DD-r2SCAN run on baddeleyite-type HfO2, (H_i + C_O) complex, 4-fold Hf-coordinated O site, mean distance 2.20 Å, total magnetic moment 1 μB for q = -2 and 0 μB for q = -3 (remark: one charge is never the lowest (negative U); the pair isn't bound at some charges; such values missed their lab check) finished: vertical emission energy if radiative (electron capture at charge -2) = 1.86 eV, vertical photoionization energy (electron release from charge -3) = 3.87 eV